DFT results

Q: What does PBE0-D3(BJ)//ωB97X-D3(BJ) give for the gas-phase electron-impact dissociative ionization MoF<sub>2</sub>Cl + e⁻ → Cl⁺ + MoF<sub>2</sub> + 2e⁻ (remark: not checked against measurements)?
A: The thermochemical threshold at 0 K is 17.12 eV.

Q: What does B2GP-PLYP-D3(BJ)//ωB97X-D3(BJ) give for gaseous Ni(dmamp)2 (name: bis(1-dimethylamino-2-methyl-2-propoxo)nickel)?
A: The singlet–triplet electronic energy gap (E<sub>T</sub> − E<sub>S</sub>) is 0.24 eV.

Task: estimate the r2SCAN+rVV10 result for an Cd atom adsorbed on free-standing graphene containing a divacancy with 4 N-for-C substitutions around its edge (at its adsorption site) (remark: this method missed its lab check).
Answer: atom-to-midplane distance of the sheet 1.08 Å

Task: estimate the RPBE//rev-vdW-DF2 result for the surface reaction CF<sub>2</sub>C(O)CC(CF<sub>3</sub>)O_ads → CF<sub>3</sub>C(O)CCO_ads + CF<sub>2</sub>_ads over Ir(211).
Answer: E<sub>TS</sub> − E<sub>IS</sub>, with the adsorbed reactant as initial state 0.50 eV

Q: What does RPBE + defect scattering theory give for interstitial C (C<sub>i</sub>) in zirconium disilicide (#63) (remark: not checked against measurements)?
A: The direction-averaged residual resistivity per atomic percent in the dilute limit is 41.2 μΩ cm per at.%.

Q: What does rev-vdW-DF2//r2SCAN+rVV10 give for VCl4 adsorbed on hydroxylated α-Al2O3(0001), with 15.3 bridging OH per nm² (coverage 0.73 per nm², intact) (remark: not checked against measurements; a bond of the surface opens)?
A: The adsorption energy, defined as E(adsorbate/surface) − E(surface) − E(free adsorbate) is -1.62 eV.

Task: estimate the r2SCAN+rVV10 result for a C atom (bonded to H, 2 C and Pt, and to Si of the surface) of intact adsorbed Pt(MeCp)Me3 on clean CoSi<sub>2</sub>(111) surface with Si–Co–Si trilayer termination (coverage 0.91 × 10¹⁴ cm⁻²).
Answer: bond distance R(C–H) 1.09 Å, shortest C–C bond 1.46 Å, upper end of the C–C bond-length range 1.47 Å, bond distance R(C–Pt) 2.45 Å, d(C–Si_surf) 2.20 Å and vertical position with respect to the top non-H surface atom prior to adsorption 2.1 Å

Q: What does HSE06 give for β-W-type Nb<sub>3</sub>In (crystal structure from r2SCAN) (remark: the lattice has imaginary phonons at 295 K in one or more functionals)?
A: The specific Sharvin conductance, (001) plane is 0.792 ×10¹⁵ S/m², the specific Sharvin conductance, (110) plane is 0.834 ×10¹⁵ S/m² and the specific Sharvin conductance, (111) plane is 0.846 ×10¹⁵ S/m².

Q: What does r2SCAN give for an interstitial Rh solute atom in hydrogenated amorphous silicon carbonitride SiCN:H (39% H) (charge state +1, averaged over cells) (remark: not checked against measurements; the glass is a bond-switching model; a lower path may be missing)?
A: The migration barrier over 10 Å from the lowest-energy site is 2.66 eV.

Task: estimate the ωB97M-V//r2SCAN+rVV10 result for the reaction O-[C3H9Si]* + Hf(NMe2)4 → O-Hf(NMe2)3* + [C3H9Si]NMe2 (Hf(NMe2)4 = tetrakis(dimethylamido)hafnium) at a full inhibitor layer of (dimethylamino)trimethylsilane (bound by SiMe3(NMe2) + H* → SiC3H9* + C2H7N; 3.0 per nm²), less one molecule per cell, on hydroxylated monoclinic ZrO2(-111), with 4.5 bridging OH per nm² (1.33 nm² cell) (remark: not checked against measurements; from a constrained structure, not a true saddle).
Answer: ΔE<sub>TS</sub> (vs. separated reactants) 0.85 eV and energy barrier with respect to the adsorbed state 1.93 eV

Q: What does r2SCAN give for an O atom (bonded to 4 In; 3.49 Å from the defect) at an O vacancy (charge +2; the missing O was bonded to 3 In and 1 Zn; nearest metals Zn at 1.9 Å, In at 2.3 Å, In at 2.4 Å, In at 2.6 Å and In at 3.4 Å) in amorphous In-Ga-Zn oxide (In:Ga:Zn = 3:1:2) (remark: such values missed their lab check; a learned potential made the glass; includes a lasting rearrangement of the glass)?
A: The C_Q (e²qQ/h) of ¹⁷O is -1.24 MHz and the η (EFG) is 0.66.

Task: estimate the B2GP-PLYP-D3(BJ)//ωB97X-D3(BJ) result for the gas-phase dissociation SbH2Me → SbHMe + H (remark: not checked against measurements).
Answer: bond dissociation energy (BDE) at 0 K 2.71 eV

Q: What does r2SCAN+rVV10 give for a Cl atom (bonded to Ti of the surface) of reacted SiH2Cl2 (split into ClH2Si (on Ti) and Cl (on Ti)) on pristine TiN(100) (coverage 0.86 × 10¹⁴ cm⁻²) (remark: other products may be lower)?
A: The d(Cl–Ti_surf) is 2.35 Å and the vertical position with respect to the top non-H surface atom prior to adsorption is 2.4 Å.

Q: What does r2SCAN with a full core hole give for the O atom (of those within 4 Å) whose 1s level changes most at an O vacancy (charge +2) in amorphous In-Ga-Zn oxide (In:Ga:Zn = 1:3:6) (remark: such values missed their lab check; a learned potential made the glass; some sites aren't minima in HSE06; some sites include a lasting rearrangement of the glass)?
A: The site-averaged O K-edge XANES onset energy (17 sites, 0.25 Mb cross-section criterion, 1 eV broadening, energy scale aligned with the measured ZnO peak) is 531.99 eV, the min E<sub>onset</sub> of the O K edge (17 sites, σ<sub>abs</sub> = 0.25 Mb, broadening 1 eV, aligned to exp. ZnO peak) is 530.95 eV, the upper end of the range of oxygen K-edge onsets across 17 sites (defined at 0.25 Mb, 1 eV spectral broadening, energy axis calibrated with the measured ZnO peak) is 532.54 eV, the 1σ dispersion in the onset position of the oxygen K absorption edge over 17 sites is 0.45 eV, the mean E<sub>onset</sub> at the O K edge (3 sites bonded to 2 Ga + 1 Zn, threshold 0.25 Mb, broadening 1 eV, calibrated to expt. ZnO peak) is 532.23 eV and the arithmetic mean of the oxygen K-edge onsets of the 3 sites with bonds to 1 indium, 1 gallium and 1 zinc atoms (defined at 0.25 Mb, 1 eV spectral broadening, energy axis calibrated with the measured ZnO peak) is 531.67 eV.

Task: estimate the ωB97M-V//ωB97X-D3(BJ) result for the gas-phase dissociation SeCl(SMe)⁻ → Se(SMe)⁻ + Cl (remark: not checked against measurements).
Answer: ΔE of dissociation at 0 K 2.24 eV

Task: estimate the r2SCAN molecular dynamics result for one impact of a neutral 15 eV Ar atom on fluorinated monoclinic HfO2(-111), with 18.3 F per nm² (incident along the normal, on a line that passes 1.14 Å from F 1.0 Å above the top and 1.30 Å from Hf 0.5 Å below the top, slab at 0 K, depths below the host's highest atom, negative above it) (remark: the total energy wasn't well conserved; one trajectory, not a mean).
Answer: rise in potential energy 82.1 fs into the simulation 9.40 eV, rise in potential energy 127.1 fs into the simulation 6.55 eV, rise in potential energy 145.1 fs into the simulation 5.99 eV, rise in potential energy 163.1 fs into the simulation 5.61 eV, rise in potential energy 199.1 fs into the simulation 6.43 eV and rise in potential energy 241.1 fs into the simulation 5.11 eV

Q: What does LDA give for NaTaO<sub>3</sub> with the perovskite structure (SG Pnma, σ<sub>ij</sub> = 0, pseudocubic a ≤ b ≤ c) (remark: not checked against measurements)?
A: The average inter-octahedral bond angle at the shared anions is 154.9 degrees and the largest absolute difference between a cell angle and 90° is 0.9 degrees.

Q: What does RPBE ΔSCF on r2SCAN+rVV10 geometries give for a B atom (bonded to 3 C) of gaseous triethylborane (BEt3) (isolated molecular species)?
A: The B 1s CEBE (vs. vacuum, calibrated to one measured line) is 195.56 eV and the B 1s XPS peak shift in binding energy, referenced to B with 3 bonded Cl neighbours in BCl<sub>3</sub> vapour is -4.42 eV.

Q: What does PBE0-D3(BJ) give for the gas-phase reaction LaCl2(OiPr) → LaCl2 + OiPr?
A: The interatomic distance from lanthanum to the oxygen atom of the leaving ligand in the reactant is 2.072 Å, the total Wiberg-Mayer bond order to the leaving ligand is 1.18, the relaxed bond stiffness (inverse compliance) of the bond being cleaved is 281 N/m, the net Bader charge on the leaving group in the reactant is -0.64 e and the D<sub>e</sub> (frozen fragment geometries) is 497 kJ/mol.

Task: estimate the transition-state theory on rev-vdW-DF2//r2SCAN+rVV10 result for the reaction O-[C5H13O2Si]* + MoOCl4 → O-MoCl4(O[C5H13O2Si])* at a full inhibitor layer of trimethoxy(propyl)silane (bound by Si(nPr)(OMe)3 + H* → SiC5H13O2* + CH4O; 2.8 per nm²), less one molecule per cell, on amorphous SiO<sub>2</sub> surface with an OH density of 4.1 nm⁻² (supercell area 1.45 nm², p<sub>gas</sub> = 10 Pa) (remark: not checked against measurements; an unconfirmed saddle; one patch of a glass that a learned potential made; the slab has a lower form; with estimated vibrations).
Answer: decadic logarithm of the rate coefficient in s⁻¹ for reaction out of the adsorbed state at 400 °C -6.4

Task: estimate the r2SCAN+rVV10//rev-vdW-DF2 result for the reaction Al(CH3CH(CH2)CH3)3* + ScBr3* → Al(CH3CH(CH2)CH3)3Br* + ScBr2* on Al/Sc-terminated Al3Sc(111) (remark: this method puts whole depositions too far uphill).
Answer: reaction energy with each species adsorbed separately 1.06 eV

Task: estimate the rev-vdW-DF2 result for (CH<sub>3</sub>)<sub>3</sub>CN-covered Si-terminated Mo<sub>3</sub>Si(110) (in-plane cell area 2.03 nm²).
Answer: work function of the adsorbate-covered surface at 0.5 per nm² 4.41 eV, Δq<sub>Bader</sub> per adsorbate (mean, negative for electron gain) at 0.5 nm⁻² -1.17 e, work function of the adsorbate-covered surface at 1.0 per nm² 4.17 eV, Δq<sub>Bader</sub> per adsorbate (mean, negative for electron gain) at 1.0 nm⁻² -1.18 e, work function of the adsorbate-covered surface at 1.5 per nm² 3.97 eV and Δq<sub>Bader</sub> per adsorbate (mean, negative for electron gain) at 1.5 nm⁻² -1.18 e

Q: What does transition-state theory on HSE06-D3(BJ)//r2SCAN+rVV10 give for the reaction N-H* + Mo(NMe2)4 → N-Mo(NMe2)3* + HNMe2 (Mo(NMe2)4 = tetrakis(dimethylamido)molybdenum) on a-Si<sub>3</sub>N<sub>4</sub> with 4.3 NH<sub>2</sub>/nm² and 4.3 NH/nm² (supercell area 1.16 nm², p<sub>gas</sub> = 10 Pa) (remark: r2SCAN+rVV10 missed its lab check on sticking probabilities; a structure isn't fully relaxed; its edge-sharing tetrahedra may be unusually reactive; one patch of a glass that a learned potential made; the adsorbed and transition states count from slightly different forms of the surface; the slab has a lower form)?
A: The log10 of the net turnover frequency in s⁻¹ at 150 °C, neglecting competing reactions is -0.4, the log10 of the net turnover frequency in s⁻¹ at 250 °C, neglecting competing reactions is -0.9, the log10 of the net turnover frequency in s⁻¹ at 350 °C, neglecting competing reactions is -1.1 and the log10 of the net turnover frequency in s⁻¹ at 450 °C, neglecting competing reactions is -1.3.

Task: estimate the r2SCAN+rVV10 result for one HF molecule in phosphosilicate glass with one P to eight Si (modelled as Si32P4O74) (at one cell's bottleneck, centred 2.12 Å from the nearest atom of the undisturbed glass, closest contact H to O 1.96 Å) (remark: not checked against measurements; the glass is a bond-switching model; a lower path may be missing).
Answer: bottleneck energy of the easiest permeation path through the glass, relative to the permeant in vacuum -0.11 eV, diffusion activation energy E<sub>D</sub> (maximum along the most favourable pathway through the glass, measured from the most stable site) 0.69 eV and ZPE-corrected minus uncorrected permeation barrier 0.06 eV